Calculated properties

compound  space group  system  measured  functional  electron affinity χ [eV]
(10-11) trigonal strontium nickel niobate surface  P-3m1  outermost layer half a layer of NiO<sub>2</sub>, subsurface SrO, from the bulk band edges  -  r²SCAN+U  2.58
(10-14) rhombohedral lithium hydrogen fluoride surface  R-3m  outermost layer F, subsurface LiH, from the bulk band edges  -  r²SCAN  0.76
Ba2CrO4  P21/c  (001) surface, ending in Ba over O, pattern: 2 of 2 that end so, from the bulk band edges  -  HSE  0.02
(010) orthorhombic-I hafnium(IV) oxide surface  Pbca  outermost layer O, subsurface Hf, O and O, from the bulk band edges  HfO2 (phase not stated): electron affinity = 2.5 eV  HSE  2.69
BaCu2O3  Cmmm  (001) surface, ending in half a plane of Ba over Cu2O3, from the bulk band edges  -  r²SCAN  0.97
(101) layered perovskite Li<sub>2</sub>La<sub>2</sub>Ti<sub>3</sub>O<sub>10</sub> surface  -  outermost layer half a layer of O, subsurface La, from the bulk band edges  -  r²SCAN  3.10
(001) monoclinic Ag<sub>2</sub>Sn<sub>3</sub>Se<sub>4</sub> surface  C2/m  outermost layer Ag, subsurface Se, from the bulk band edges  -  HSE  4.58
(110) tetragonal Al<sub>2</sub>TeO<sub>6</sub> surface  P4<sub>2</sub>/mnm  outermost layer 3 O, subsurface Al<sub>4</sub>Te<sub>2</sub>O<sub>6</sub>, from the bulk band edges  -  HSE  5.13